Formula, Space group, System, Theory, Result
W4Bi2Se5S3Br3Cl3, "P3, no. 143", As substitutional on Se, "the study of a defect (r2SCAN+rVV10, against HSE06's band edges)", defect formation enthalpy at mid-gap EF under the growth conditions most favourable to the defect 0.39 eV
MgCdBe2S4, Pc, P on S's site, "the study of a defect (r2SCAN, against HSE06's band edges)", defect formation enthalpy at mid-gap EF under the growth conditions most favourable to the defect 1.17 eV
BN, F-43m, C on N's site, "the study of a defect (r2SCAN+rVV10, against HSE06's band edges, with one trapped carrier's self-interaction removed)", defect formation enthalpy at mid-gap EF under the growth conditions most favourable to the defect 0.69 eV
calcium tantalum aluminum silicate, "P321, no. 150", H interstitial, "the study of a defect (r2SCAN, against HSE06's band edges)", defect formation enthalpy at mid-gap EF under the growth conditions most favourable to the defect 0.72 eV
InMg2LiTe4, "Pmn21, no. 31", Sb substitutional on Te, "the study of a defect (r2SCAN+rVV10, against HSE06's band edges, with one trapped carrier's self-interaction removed)", defect formation enthalpy at mid-gap EF under the growth conditions most favourable to the defect 1.32 eV
SnSrSe2, "Fd-3m, no. 227", Sb substitutional on Se, "the study of a defect (r2SCAN+rVV10, against HSE06's band edges, with one trapped carrier's self-interaction removed)", defect formation enthalpy at mid-gap EF under the growth conditions most favourable to the defect 0.97 eV
Mg4TeSe3, "I-42m, no. 121", Zn substitutional on Mg, "the study of a defect (r2SCAN+rVV10, against HSE06's band edges, with one trapped carrier's self-interaction removed)", defect formation enthalpy at mid-gap EF under the growth conditions most favourable to the defect 0.33 eV
chalcopyrite silver aluminum disulfide, "I-42d, no. 122", P substitutional on S, "the study of a defect (r2SCAN+rVV10, against HSE06's band edges)", defect formation enthalpy at mid-gap EF under the growth conditions most favourable to the defect 1.31 eV
NbTaLi2O4, "P-6m2, no. 187", H interstitial, "the study of a defect (r2SCAN, against HSE06's band edges)", defect formation enthalpy at mid-gap EF under the growth conditions most favourable to the defect 2.38 eV
TaTeCl3, "P2/c, no. 13", Sb substitutional on Te, "the study of a defect (r2SCAN+rVV10, against HSE06's band edges)", defect formation enthalpy at mid-gap EF under the growth conditions most favourable to the defect 1.09 eV
corundum-type gallia, -, H interstitial, "the study of a defect (r2SCAN, against HSE06's band edges)", defect formation enthalpy at mid-gap EF under the growth conditions most favourable to the defect 0.55 eV
AgNaF2, "R-3m, no. 166", Cd substitutional on Ag, "the study of a defect (r2SCAN, against HSE06's band edges)", defect formation enthalpy at mid-gap EF under the growth conditions most favourable to the defect 0.82 eV
BeLiB5As, "Cmce, no. 64", Ge substitutional on As, "the study of a defect (r2SCAN+rVV10, against HSE06's band edges)", defect formation enthalpy at mid-gap EF under the growth conditions most favourable to the defect 0.66 eV
zinc(II) iodide, "P-3m1, no. 164", Te substitutional on I, "the study of a defect (r2SCAN+rVV10, against HSE06's band edges)", defect formation enthalpy at mid-gap EF under the growth conditions most favourable to the defect 1.23 eV
dizinc titanate, "R-3, no. 148", H interstitial, "the study of a defect (r2SCAN, against HSE06's band edges, with one trapped carrier's self-interaction removed)", defect formation enthalpy at mid-gap EF under the growth conditions most favourable to the defect 0.38 eV
SmCsS2, "P63/mmc, no. 194", P substitutional on S, "the study of a defect (r2SCAN+rVV10, against HSE06's band edges)", defect formation enthalpy at mid-gap EF under the growth conditions most favourable to the defect 1.51 eV
GaZn2CuTe4, "P2221, no. 17", H interstitial, "the study of a defect (r2SCAN, against HSE06's band edges)", defect formation enthalpy at mid-gap EF under the growth conditions most favourable to the defect 1.93 eV
Pb3CdBr8, P63mc, Tl on Pb's site, "the study of a defect (r2SCAN, against HSE06's band edges, with one trapped carrier's self-interaction removed)", defect formation enthalpy at mid-gap EF under the growth conditions most favourable to the defect 0.56 eV
InDy2TlSe4, "R-3m, no. 166", H interstitial, "the study of a defect (r2SCAN+rVV10, against HSE06's band edges)", defect formation enthalpy at mid-gap EF under the growth conditions most favourable to the defect 1.13 eV; formation energy of H_i⁺ at the VBM 1.98 eV
Mg2YLa3Te2Se6, "P21/c, no. 14", Ca substitutional on La, "the study of a defect (r2SCAN, against HSE06's band edges, with one trapped carrier's self-interaction removed)", defect formation enthalpy at mid-gap EF under the growth conditions most favourable to the defect 0.16 eV
lutetium oxide fluoride, "P4/nmm, no. 129", Na interstitial, "the study of a defect (r2SCAN, against HSE06's band edges, with one trapped carrier's self-interaction removed)", defect formation enthalpy at mid-gap EF under the growth conditions most favourable to the defect 0.82 eV; E_f(Na_i) at EF = E_VBM + Eg/2 with μ_Na at its elemental value 0.82 eV
GaBeHgCuTe4, "I-4, no. 82", H interstitial, "the study of a defect (r2SCAN+rVV10, against HSE06's band edges)", defect formation enthalpy at mid-gap EF under the growth conditions most favourable to the defect 1.72 eV
SrLaAlHfO6, R3, interstitial Ag, "the study of a defect (r2SCAN, against HSE06's band edges)", defect formation enthalpy at mid-gap EF under the growth conditions most favourable to the defect 6.24 eV; E_f(Ag_i) at EF = E_VBM + Eg/2 with μ_Ag at its elemental value 6.24 eV
La3Cu3Sb4, I-43d, interstitial H, "the study of a defect (r2SCAN, against HSE06's band edges)", defect formation enthalpy at mid-gap EF under the growth conditions most favourable to the defect 1.26 eV
indium(III) borate, "P-31c, no. 163", H interstitial, "the study of a defect (r2SCAN, against HSE06's band edges)", defect formation enthalpy at mid-gap EF under the growth conditions most favourable to the defect 0.65 eV
ZnMg3S4, "Pmn21, no. 31", Li substitutional on Zn, "the study of a defect (r2SCAN, against HSE06's band edges, with one trapped carrier's self-interaction removed)", defect formation enthalpy at mid-gap EF under the growth conditions most favourable to the defect 0.05 eV
Y4Ba3O9, "R3, no. 146", Ca substitutional on Y, "the study of a defect (r2SCAN, against HSE06's band edges, with one trapped carrier's self-interaction removed)", defect formation enthalpy at mid-gap EF under the growth conditions most favourable to the defect -0.29 eV
Be7HgTe8, "Pm, no. 6", H interstitial, "the study of a defect (r2SCAN+rVV10, against HSE06's band edges)", defect formation enthalpy at mid-gap EF under the growth conditions most favourable to the defect 1.34 eV
RuCd2Cl6, "C2/m, no. 12", H interstitial, "the study of a defect (r2SCAN+rVV10, against HSE06's band edges)", defect formation enthalpy at mid-gap EF under the growth conditions most favourable to the defect 1.58 eV
TaCu3Se2S2, "Cmm2, no. 35", As substitutional on Se, "the study of a defect (r2SCAN, against HSE06's band edges)", defect formation enthalpy at mid-gap EF under the growth conditions most favourable to the defect 0.74 eV
Y3As5O12, "R3, no. 146", N substitutional on O, "the study of a defect (r2SCAN, against HSE06's band edges, with one trapped carrier's self-interaction removed)", defect formation enthalpy at mid-gap EF under the growth conditions most favourable to the defect 1.21 eV
BeBaO2, "R-3c, no. 167", Au interstitial, "the study of a defect (r2SCAN, against HSE06's band edges)", defect formation enthalpy at mid-gap EF under the growth conditions most favourable to the defect 2.42 eV; E_f(Au_i) at EF = E_VBM + Eg/2 with μ_Au at its elemental value 2.42 eV